Relaxed structures from a DFT study of these cases:
- the reaction Al* + DME(g) → Al(DME)* (DME = 1,2-dimethoxyethane) at a top Al atom (originally bonded to 3 F and 3 O) on fluorinated α-Al2O3(0001), with 10.2 F per nm²
- the reaction Al(DME)* + 3 F* → Al vacancy + AlF3(DME)(g) (DME = 1,2-dimethoxyethane) at a top Al atom (originally bonded to 3 F and 3 O) on fluorinated α-Al2O3(0001), with 10.2 F per nm²
- the reaction Al* + 3 F* → Al vacancy + AlF3(g) at a top Al atom (originally bonded to 3 F and 3 O) on fluorinated α-Al2O3(0001), with 10.2 F per nm²
- the reaction Al* + 3 F* + DME(g) → Al vacancy + AlF3(DME)(g) (DME = 1,2-dimethoxyethane) at a top Al atom (originally bonded to 3 F and 3 O) on fluorinated α-Al2O3(0001), with 10.2 F per nm²
- a top Al atom (originally bonded to 3 F and 3 O) carrying 1 DME (DME = 1,2-dimethoxyethane) on fluorinated α-Al2O3(0001), with 10.2 F per nm²

They can include metastable forms and reference structures, such as a clean host or a free molecule. Learned potentials proposed many of the starting structures, and made any amorphous part.

A slab (Al56C4F28H10O72), relaxed in r2SCAN+rVV10 with the first 42 atoms held:
170
Lattice="12.5758 0 0 -6.2879 10.891 0 0 0 30" pbc="T T F"
F 8.126 1.446 6.001
F 3.639 3.002 6.001
F -0.848 4.56 6
F 7.23 6.113 6.001
F 2.74 7.672 6
F -1.755 9.225 6
F 6.331 10.783 6
Al 0.031 0.167 7.603
Al 8.114 1.724 7.604
Al 3.624 3.28 7.603
Al -0.867 4.836 7.604
Al 7.217 6.391 7.604
Al 2.726 7.947 7.604
Al -1.766 9.503 7.603
F 8.436 0.029 8.319
F 3.944 1.584 8.319
F -0.547 3.14 8.318
F 7.538 4.697 8.318
F 3.046 6.253 8.318
F -1.445 7.808 8.318
F 6.639 9.364 8.318
O 11.106 0.622 8.385
O 1.325 1.072 8.357
O 6.614 2.178 8.385
O 9.409 2.628 8.357
O 2.123 3.734 8.385
O 4.918 4.184 8.357
O -2.368 5.29 8.385
O 0.427 5.74 8.357
O 5.716 6.846 8.385
O -4.065 7.295 8.357
O 1.225 8.402 8.385
O 4.02 8.852 8.357
O -3.267 9.957 8.384
O -0.472 10.407 8.357
Al 5.508 1.033 9.221
Al 1.017 2.589 9.221
Al 9.102 4.145 9.221
Al 4.61 5.701 9.221
Al 0.118 7.257 9.221
Al -4.372 8.813 9.221
Al 3.712 10.369 9.221
Al 2.662 0.476 9.547
Al 10.749 2.024 9.544
Al 6.254 3.581 9.543
Al 1.765 5.133 9.545
Al -2.73 6.691 9.539
Al 5.358 8.251 9.539
Al 0.872 9.81 9.535
O 4.295 0.107 10.465
O 6.811 0.524 10.483
O 9.615 0.902 10.463
O -0.201 1.672 10.477
O 2.322 2.087 10.493
O 5.124 2.455 10.469
O 7.878 3.227 10.461
O 10.406 3.641 10.478
O 0.626 4.012 10.484
O 3.379 4.778 10.468
O 5.914 5.2 10.478
O 8.711 5.572 10.47
O -1.102 6.325 10.475
O 1.42 6.745 10.49
O 4.219 7.123 10.462
O 6.987 7.895 10.466
O -3.064 8.305 10.484
O -0.266 8.679 10.463
O 2.498 9.44 10.458
O 5.024 9.856 10.49
O -4.759 10.242 10.48
Al 0.01 0.017 11.328
Al 8.097 1.569 11.301
Al 3.611 3.12 11.309
Al -0.896 4.658 11.287
Al 7.191 6.236 11.294
Al 2.714 7.79 11.289
Al -1.775 9.349 11.267
Al 5.395 1.047 11.834
Al 8.94 4.155 11.816
Al 4.482 5.7 11.814
Al -0.007 7.235 11.805
Al -4.499 8.815 11.814
Al 3.598 10.368 11.81
Al 0.859 2.599 11.858
O 8.356 0.137 12.59
O 11.197 0.49 12.611
O 3.871 1.675 12.633
O 6.693 2.052 12.644
O 9.193 2.53 12.623
O 4.679 4.062 12.616
O -2.338 5.175 12.647
O 5.759 6.761 12.616
O 8.293 7.161 12.643
O -1.513 7.912 12.634
O 1.276 8.276 12.606
O 3.801 8.709 12.648
O -3.192 9.855 12.62
O 1.1 0.958 12.681
O -0.665 3.24 12.701
O 2.153 3.596 12.694
O 7.436 4.815 12.653
O 0.212 5.58 12.66
O 2.974 6.365 12.656
O 6.606 9.493 12.68
O -0.68 10.271 12.677
Al 2.703 0.559 13.513
Al 0.974 9.895 13.492
Al 10.715 2.008 13.598
Al 6.285 3.662 13.625
Al 1.864 5.228 13.579
Al -2.679 6.803 13.573
Al 5.432 8.388 13.572
Al -1.865 9.311 13.847
Al 8.047 1.593 13.914
Al 3.528 3.09 13.932
Al -1.007 4.708 13.851
Al 7.06 6.243 13.875
Al 2.588 7.789 13.893
Al 12.525 0.026 13.983
F 6.93 0.388 14.664
O 9.542 1.092 14.734
F 5.108 2.736 14.684
O 5.966 5.14 14.74
O -1.337 6.223 14.739
O 1.466 6.645 14.73
O 6.757 7.768 14.737
O -3.009 8.235 14.704
O 2.237 9.314 14.716
O 5.055 9.769 14.736
F -2.2 10.768 14.743
O -0.48 1.536 14.832
O 2.59 1.857 14.803
O 7.676 3.114 14.762
O 3.152 4.63 14.775
F 8.653 5.691 14.791
F -0.35 8.818 14.816
O -2.033 3.573 14.898
F 4.117 7.235 14.855
F 0.35 4.19 15.031
O -4.785 10.506 15.027
Al -4.534 8.719 15.435
Al 3.505 10.361 15.384
Al 4.455 5.542 15.495
Al -0.037 7.12 15.477
Al 8.921 4.011 15.554
Al -0.57 2.866 15.953
Al 1.931 1.035 16.186
H 5.363 1.187 16.601
F 1.001 2.421 16.767
H 4.434 2.692 16.863
F 3.466 10.342 17.046
H 11.851 0.166 17.06
F 8.758 4.366 17.14
F 4.441 5.62 17.137
F -0.099 7.349 17.101
F -4.427 8.51 17.081
C 4.679 1.715 17.26
O 3.427 0.981 17.358
F -1.368 2.96 17.397
O 1.213 0.075 17.696
H -2.553 9.842 17.711
C 6.097 10.715 17.934
H 5.949 9.645 18.065
H 5.08 1.818 18.265
C -2.83 10.738 18.268
H 12.059 0.396 18.802
C -4.229 10.663 18.814
H 4.188 0.045 19.05
H -4.459 9.661 19.175
H 1.878 0.523 19.589

A slab (Al56C4F28H10O72), relaxed in r2SCAN+rVV10 with the first 42 atoms held:
170
Lattice="12.5758 0 0 -6.2879 10.891 0 0 0 30" pbc="T T F"
F 8.126 1.446 6.001
F 3.639 3.002 6.001
F -0.848 4.56 6
F 7.23 6.113 6.001
F 2.74 7.672 6
F -1.755 9.225 6
F 6.331 10.783 6
Al 0.031 0.167 7.603
Al 8.114 1.724 7.604
Al 3.624 3.28 7.603
Al -0.867 4.836 7.604
Al 7.217 6.391 7.604
Al 2.726 7.947 7.604
Al -1.766 9.503 7.603
F 8.436 0.029 8.319
F 3.944 1.584 8.319
F -0.547 3.14 8.318
F 7.538 4.697 8.318
F 3.046 6.253 8.318
F -1.445 7.808 8.318
F 6.639 9.364 8.318
O 11.106 0.622 8.385
O 1.325 1.072 8.357
O 6.614 2.178 8.385
O 9.409 2.628 8.357
O 2.123 3.734 8.385
O 4.918 4.184 8.357
O -2.368 5.29 8.385
O 0.427 5.74 8.357
O 5.716 6.846 8.385
O -4.065 7.295 8.357
O 1.225 8.402 8.385
O 4.02 8.852 8.357
O -3.267 9.957 8.384
O -0.472 10.407 8.357
Al 5.508 1.033 9.221
Al 1.017 2.589 9.221
Al 9.102 4.145 9.221
Al 4.61 5.701 9.221
Al 0.118 7.257 9.221
Al -4.372 8.813 9.221
Al 3.712 10.369 9.221
Al 2.662 0.476 9.537
Al 10.745 2.029 9.538
Al 1.769 5.142 9.539
Al -2.731 6.686 9.54
Al 5.357 8.247 9.542
Al 0.88 9.811 9.537
Al 6.255 3.58 9.553
O -0.206 1.682 10.442
O 4.295 0.104 10.481
O 6.807 0.526 10.495
O 9.616 0.902 10.461
O 2.334 2.087 10.483
O 5.116 2.451 10.488
O 7.874 3.226 10.465
O 10.403 3.647 10.471
O 0.632 4.021 10.474
O 3.384 4.779 10.469
O 5.913 5.193 10.494
O 8.707 5.572 10.478
O -1.098 6.338 10.463
O 1.43 6.755 10.484
O 4.23 7.119 10.473
O 6.991 7.883 10.472
O -3.067 8.301 10.486
O -0.258 8.689 10.469
O 2.499 9.442 10.457
O 5.026 9.856 10.475
O -4.756 10.238 10.48
Al -0.013 0.026 11.291
Al 8.107 1.572 11.312
Al 3.603 3.138 11.304
Al -0.901 4.675 11.293
Al 7.193 6.222 11.319
Al 2.725 7.793 11.303
Al -1.771 9.333 11.256
Al 5.407 1.043 11.846
Al 0.841 2.638 11.808
Al 8.957 4.145 11.827
Al 4.49 5.698 11.84
Al 0.022 7.232 11.807
Al -4.515 8.79 11.803
Al 3.602 10.375 11.819
O 8.359 0.134 12.597
O 11.196 0.497 12.61
O 1.063 0.986 12.572
O 9.19 2.517 12.623
O -0.662 3.248 12.642
O 4.692 4.04 12.643
O -2.314 5.191 12.62
O 0.226 5.593 12.637
O 5.793 6.742 12.649
O -1.49 7.917 12.629
O 1.291 8.276 12.625
O 3.81 8.718 12.63
O -3.162 9.84 12.614
O 3.854 1.638 12.691
O 6.691 2.044 12.665
O 2.19 3.571 12.678
O 7.451 4.802 12.688
O 2.972 6.346 12.655
O 8.31 7.163 12.673
O 6.591 9.465 12.667
O -0.679 10.289 12.735
Al 2.582 0.541 13.323
Al 1.017 9.883 13.522
Al 1.857 5.216 13.61
Al -2.63 6.772 13.557
Al 5.406 8.353 13.623
Al 10.752 2.067 13.689
Al 6.302 3.634 13.662
Al -1.819 9.306 13.839
Al 12.494 0.013 13.922
Al 8.09 1.578 13.919
Al 3.552 3.089 13.929
Al -0.979 4.661 13.863
Al 7.075 6.22 13.921
Al 2.636 7.777 13.916
F 6.965 0.378 14.688
O 9.584 1.079 14.749
F 5.09 2.656 14.704
F 0.617 4.116 14.688
O -1.28 6.197 14.74
F 4.21 7.279 14.699
O -2.93 8.206 14.713
O 2.289 9.316 14.735
O -4.672 10.481 14.693
O -0.362 1.562 14.756
O 7.674 3.078 14.8
O -2.067 3.585 14.77
O 3.188 4.606 14.816
O 5.991 5.112 14.811
F 8.672 5.687 14.823
O 1.504 6.643 14.756
O 6.826 7.755 14.826
F -0.327 8.826 14.826
O 5.107 9.771 14.76
O 2.457 1.917 14.912
F -2.229 10.763 14.939
Al -4.457 8.789 15.278
Al 3.563 10.362 15.437
Al 8.991 3.967 15.501
Al 0 7.104 15.497
Al 0.789 2.458 15.679
Al 4.505 5.364 15.709
Al 2.641 0.427 16.055
H 5.853 1.344 16.693
F -3.868 9.608 16.774
F 1.257 1.07 16.892
H -0.94 10.532 16.908
F 0.635 3.448 17.014
H 2.769 3.626 17.013
F 4.292 6.367 17.02
O 4.779 3.874 17.057
F 8.896 4.257 17.122
F -0.096 7.437 17.102
F 3.522 10.376 17.092
C 5.295 0.647 17.312
O 3.883 1.046 17.329
H 6.705 4.502 17.363
C 3.57 3.497 17.733
C 5.878 4.137 17.961
H 5.649 0.635 18.34
C 3.579 2.1 18.305
H 6.183 3.21 18.446
H 3.37 4.195 18.555
H 2.581 1.893 18.689
H 5.572 4.887 18.692
H 4.303 1.977 19.109

A slab (Al56C4F28H10O72), relaxed in r2SCAN+rVV10 with the first 42 atoms held:
170
Lattice="12.5758 0 0 -6.2879 10.891 0 0 0 30" pbc="T T F"
F 8.126 1.446 6.001
F 3.639 3.002 6.001
F -0.848 4.56 6
F 7.23 6.113 6.001
F 2.74 7.672 6
F -1.755 9.225 6
F 6.331 10.783 6
Al 0.031 0.167 7.603
Al 8.114 1.724 7.604
Al 3.624 3.28 7.603
Al -0.867 4.836 7.604
Al 7.217 6.391 7.604
Al 2.726 7.947 7.604
Al -1.766 9.503 7.603
F 8.436 0.029 8.319
F 3.944 1.584 8.319
F -0.547 3.14 8.318
F 7.538 4.697 8.318
F 3.046 6.253 8.318
F -1.445 7.808 8.318
F 6.639 9.364 8.318
O 11.106 0.622 8.385
O 1.325 1.072 8.357
O 6.614 2.178 8.385
O 9.409 2.628 8.357
O 2.123 3.734 8.385
O 4.918 4.184 8.357
O -2.368 5.29 8.385
O 0.427 5.74 8.357
O 5.716 6.846 8.385
O -4.065 7.295 8.357
O 1.225 8.402 8.385
O 4.02 8.852 8.357
O -3.267 9.957 8.384
O -0.472 10.407 8.357
Al 5.508 1.033 9.221
Al 1.017 2.589 9.221
Al 9.102 4.145 9.221
Al 4.61 5.701 9.221
Al 0.118 7.257 9.221
Al -4.372 8.813 9.221
Al 3.712 10.369 9.221
Al 2.67 0.476 9.544
Al 10.753 2.031 9.535
Al 6.247 3.583 9.546
Al -2.727 6.694 9.537
Al 5.36 8.248 9.538
Al 0.867 9.806 9.539
Al 1.765 5.132 9.551
O 4.303 0.104 10.473
O 6.816 0.518 10.489
O 9.617 0.906 10.471
O -0.203 1.669 10.467
O 2.325 2.083 10.491
O 5.123 2.451 10.479
O 7.874 3.229 10.454
O 10.412 3.643 10.483
O 0.623 4.01 10.481
O 3.384 4.778 10.467
O 5.912 5.199 10.473
O 8.713 5.572 10.47
O -1.108 6.337 10.466
O 1.421 6.752 10.487
O 4.22 7.126 10.466
O 6.987 7.893 10.458
O -3.061 8.304 10.481
O -0.265 8.683 10.476
O 2.498 9.441 10.466
O 5.019 9.865 10.489
O -4.748 10.241 10.467
Al 0.034 0.014 11.294
Al 8.082 1.575 11.281
Al 3.608 3.12 11.332
Al -0.892 4.688 11.303
Al 7.183 6.235 11.296
Al 2.715 7.776 11.293
Al -1.781 9.344 11.287
Al 0.9 2.599 11.836
Al 8.933 4.188 11.81
Al 4.467 5.687 11.825
Al -0.006 7.24 11.818
Al -4.481 8.802 11.812
Al 3.599 10.355 11.791
Al 5.376 1.042 11.854
O 8.389 0.144 12.633
O 11.2 0.504 12.624
O 9.168 2.538 12.591
O 4.695 4.054 12.626
O 7.424 4.809 12.64
O 0.197 5.595 12.627
O 5.764 6.742 12.614
O 8.304 7.152 12.625
O 1.285 8.296 12.63
O 6.587 9.482 12.618
O -3.178 9.843 12.611
O 1.08 0.963 12.665
O 3.863 1.661 12.664
O 6.691 2.043 12.657
O -0.639 3.213 12.689
O 2.186 3.599 12.657
O -2.313 5.133 12.67
O 2.959 6.358 12.664
O -1.504 7.903 12.661
O 3.803 8.712 12.652
O -0.664 10.274 12.709
Al 10.717 2.087 13.388
Al 5.469 8.342 13.536
Al 0.975 9.9 13.511
Al 2.686 0.525 13.58
Al 6.273 3.672 13.646
Al 1.807 5.191 13.642
Al -2.672 6.772 13.612
Al 8.043 1.63 13.895
Al 3.516 3.083 13.95
Al -0.962 4.646 13.921
Al 7.1 6.243 13.884
Al 2.602 7.769 13.886
Al -1.873 9.305 13.876
Al 6.257 10.871 13.92
F 7.025 0.396 14.709
O 9.668 1.119 14.681
F 5.09 2.738 14.733
F 0.578 4.27 14.736
F 8.678 5.678 14.698
O 1.484 6.682 14.747
O 6.796 7.782 14.716
O -3.003 8.223 14.723
O 5.094 9.721 14.69
F -2.208 10.785 14.734
O 2.491 1.892 14.785
O 7.686 3.134 14.761
O 3.187 4.643 14.77
O 5.994 5.151 14.763
O -1.323 6.174 14.776
F 4.144 7.247 14.834
O 2.278 9.31 14.78
O 10.527 3.465 14.916
F -0.335 8.808 14.865
O -4.793 10.505 14.858
O -0.374 1.434 15.096
Al 3.594 10.318 15.262
Al 4.472 5.556 15.487
Al -0.032 7.095 15.491
Al -4.523 8.786 15.46
Al 8.89 3.992 15.7
Al 1.284 1.347 15.915
Al 10.71 1.913 16.062
H -0.56 4.299 16.664
F 10.341 0.182 16.796
H 3.704 2.263 16.804
F 9.221 2.524 16.809
O 1.804 3.025 17.037
F 8.926 4.971 17.039
F 4.368 5.75 17.124
F 0 7.133 17.139
F -4.468 8.714 17.103
F 1.128 0.569 17.382
O -0.902 2.502 17.574
C 3.133 2.777 17.571
C -0.381 3.863 17.64
H 3.598 3.734 17.807
H 1.47 4.854 17.939
C 1.078 3.831 17.974
H -0.949 4.432 18.378
H 3.046 2.146 18.458
H 11.419 0.833 18.743
C 11.407 1.908 18.876
H 1.247 3.431 18.979
H 10.442 2.27 19.227
H -0.368 2.193 19.552

A slab (Al56C4F28H10O72), relaxed in r2SCAN+rVV10 with the first 42 atoms held:
170
Lattice="12.5758 0 0 -6.2879 10.891 0 0 0 30" pbc="T T F"
F 8.126 1.446 6.001
F 3.639 3.002 6.001
F -0.848 4.56 6
F 7.23 6.113 6.001
F 2.74 7.672 6
F -1.755 9.225 6
F 6.331 10.783 6
Al 0.031 0.167 7.603
Al 8.114 1.724 7.604
Al 3.624 3.28 7.603
Al -0.867 4.836 7.604
Al 7.217 6.391 7.604
Al 2.726 7.947 7.604
Al -1.766 9.503 7.603
F 8.436 0.029 8.319
F 3.944 1.584 8.319
F -0.547 3.14 8.318
F 7.538 4.697 8.318
F 3.046 6.253 8.318
F -1.445 7.808 8.318
F 6.639 9.364 8.318
O 11.106 0.622 8.385
O 1.325 1.072 8.357
O 6.614 2.178 8.385
O 9.409 2.628 8.357
O 2.123 3.734 8.385
O 4.918 4.184 8.357
O -2.368 5.29 8.385
O 0.427 5.74 8.357
O 5.716 6.846 8.385
O -4.065 7.295 8.357
O 1.225 8.402 8.385
O 4.02 8.852 8.357
O -3.267 9.957 8.384
O -0.472 10.407 8.357
Al 5.508 1.033 9.221
Al 1.017 2.589 9.221
Al 9.102 4.145 9.221
Al 4.61 5.701 9.221
Al 0.118 7.257 9.221
Al -4.372 8.813 9.221
Al 3.712 10.369 9.221
Al 2.672 0.475 9.539
Al 10.751 2.031 9.537
Al 6.25 3.585 9.54
Al -2.724 6.697 9.538
Al 5.357 8.246 9.542
Al 0.866 9.803 9.54
Al 1.765 5.134 9.551
O 7.878 3.233 10.448
O 4.298 0.107 10.46
O 6.82 0.52 10.478
O 9.616 0.904 10.477
O -0.205 1.666 10.472
O 2.321 2.081 10.49
O 5.126 2.455 10.469
O 10.414 3.645 10.488
O 0.622 4.008 10.485
O 3.386 4.781 10.464
O 5.916 5.201 10.471
O 8.718 5.575 10.472
O -1.107 6.335 10.469
O 1.422 6.748 10.49
O 4.218 7.126 10.473
O 6.988 7.893 10.463
O -3.06 8.308 10.482
O -0.263 8.679 10.475
O 2.497 9.439 10.469
O 5.018 9.863 10.491
O -4.75 10.242 10.47
Al 0.03 0.009 11.287
Al 8.076 1.575 11.275
Al 3.612 3.124 11.319
Al -0.889 4.693 11.308
Al 7.187 6.235 11.294
Al 2.707 7.775 11.31
Al -1.774 9.35 11.293
Al 5.387 1.041 11.833
Al 0.904 2.6 11.836
Al 8.942 4.193 11.805
Al 4.469 5.694 11.824
Al -0.005 7.241 11.831
Al -4.476 8.797 11.814
Al 3.578 10.345 11.802
O 11.198 0.5 12.631
O 3.877 1.673 12.634
O 6.696 2.044 12.635
O 9.162 2.538 12.579
O 2.202 3.602 12.64
O 4.705 4.06 12.619
O 7.435 4.81 12.635
O 0.202 5.592 12.637
O 5.772 6.741 12.617
O 8.315 7.152 12.636
O 1.294 8.279 12.638
O 6.588 9.476 12.633
O -3.184 9.838 12.617
O 8.374 0.128 12.654
O 1.079 0.959 12.675
O -0.643 3.198 12.698
O -2.301 5.13 12.684
O 2.96 6.353 12.678
O -1.51 7.901 12.657
O 3.806 8.708 12.659
O -0.678 10.291 12.661
Al 10.693 2.086 13.363
Al 2.725 0.541 13.523
Al 5.455 8.33 13.547
Al 6.285 3.664 13.626
Al 1.821 5.178 13.64
Al -2.638 6.777 13.628
Al 0.923 9.865 13.573
Al 8.039 1.602 13.88
Al 3.55 3.096 13.932
Al -0.947 4.637 13.936
Al 7.118 6.241 13.875
Al 2.583 7.762 13.915
Al -1.838 9.306 13.892
Al 6.238 10.856 13.906
F 7.025 0.415 14.724
O 9.689 1.144 14.683
O 2.508 1.921 14.74
F 5.111 2.733 14.709
O 7.683 3.11 14.735
F 0.612 4.208 14.686
F 8.704 5.671 14.699
O 6.806 7.773 14.728
O -2.988 8.224 14.749
F -0.279 8.936 14.711
O 5.098 9.718 14.707
F -2.228 10.806 14.706
O 3.208 4.636 14.776
O 6.022 5.141 14.756
O -1.296 6.166 14.814
O 1.51 6.643 14.807
F 4.168 7.24 14.821
O 2.298 9.308 14.794
O -4.798 10.508 14.886
O 10.532 3.484 14.951
O -0.349 1.389 15.182
Al 3.593 10.335 15.262
Al 4.505 5.544 15.482
Al -4.514 8.773 15.453
Al 8.836 3.979 15.685
Al 0.048 6.805 15.747
Al 1.356 1.233 15.783
Al 10.733 1.958 16.084
F 10.304 0.203 16.803
F 9.243 2.57 16.834
F 8.611 4.95 17.025
H -1.866 5.199 16.969
O 0.152 5.267 16.993
F -0.076 7.841 17.037
F 4.394 5.793 17.11
F -4.573 8.913 17.101
H 2.173 5.511 17.212
F 1.59 1.399 17.404
O -0.925 2.537 17.714
C -1.079 5.065 17.701
C 1.34 5.159 17.811
H 1.502 4.112 18.069
H 12.074 0.556 18.186
H -1.207 5.861 18.446
C -1.192 3.773 18.461
C -0.761 1.468 18.706
H 1.229 5.784 18.7
H 10.366 3.724 18.857
H 10.875 1.355 19.247
H -0.483 3.754 19.289
H 0.057 1.747 19.363
